Calculated properties

Within GGA-PBE, Cl2Cu6STe (No. 5) is found to have an average Cu-site bond length (first coordination sphere) of 2.566 angstrom.